Q: What does r2SCAN give for Ni4PtZn3 (Pmma)?
A: The mean Bader charge (Ni) is -0.05 e, the mean Bader charge (Pt) is -0.79 e and the mean Bader charge (Zn) is 0.33 e.

Task: estimate the r2SCAN+rVV10 result for Bi<sub>10</sub>Se<sub>3</sub> (R-3m, no. 166).
Answer: mean Bader charge (Bi) 0.24 e and mean Bader charge (Se) -0.78 e

Task: estimate the r2SCAN result for BaNiGe (Pnma).
Answer: mean Bader charge (Ba) 1.23 e, mean Bader charge (Ni) -0.44 e and mean Bader charge (Ge) -0.79 e

Task: estimate the r2SCAN result for Sc<sub>4</sub>FeRu<sub>3</sub> (I4/mmm, no. 139).
Answer: mean Bader charge (Sc) 1.47 e, mean Bader charge (Fe) -0.84 e and mean Bader charge (Ru) -1.68 e

Q: What does r2SCAN+rVV10 give for CuTaPS5 (P-1)?
A: The mean Bader charge (Cu) is 0.50 e, the mean Bader charge (Ta) is 1.81 e, the mean Bader charge (P) is 1.59 e and the mean Bader charge (S) is -0.78 e.

Q: What does r2SCAN give for TiTaMnCo (P4mm, no. 99)?
A: The mean Bader charge (Ti) is 1.28 e, the mean Bader charge (Ta) is 0.76 e, the mean Bader charge (Mn) is -0.93 e and the mean Bader charge (Co) is -1.11 e.

Task: estimate the r2SCAN result for VCrRuGa (F-43m, no. 216).
Answer: mean Bader charge (V) 0.90 e, mean Bader charge (Cr) 0.40 e, mean Bader charge (Ru) -1.22 e and mean Bader charge (Ga) -0.07 e

Task: estimate the r2SCAN+rVV10 result for C<sub>16</sub>H<sub>16</sub>Cl<sub>2</sub>GaNO<sub>3</sub> (P-1, no. 2).
Answer: mean Bader charge (N) -1.39 e, mean Bader charge (H) 0.06 e, mean Bader charge (Ga) 1.75 e, mean Bader charge (C) 0.18 e, mean Bader charge (O) -1.23 e and mean Bader charge (Cl) -0.26 e

Task: estimate the r2SCAN result for Sr4Ga(CN2)N3 (P21/c).
Answer: mean Bader charge (Sr) 1.49 e, mean Bader charge (Ga) 1.20 e, mean Bader charge (C) 1.62 e and mean Bader charge (N) -1.75 e

Q: What does r2SCAN+rVV10 give for RbHg<sub>2</sub>I (Cmcm, no. 63)?
A: The mean Bader charge (Rb) is 0.81 e, the mean Bader charge (Hg) is -0.03 e and the mean Bader charge (I) is -0.75 e.

Task: estimate the r2SCAN result for RhIr<sub>8</sub> (I4/mmm, no. 139).
Answer: mean Bader charge (Rh) 0.12 e and mean Bader charge (Ir) -0.01 e

Q: What does r2SCAN give for Ca3Ir3Ge8 (C2/m)?
A: The mean Bader charge (Ca) is 1.38 e, the mean Bader charge (Ir) is -1.16 e and the mean Bader charge (Ge) is -0.08 e.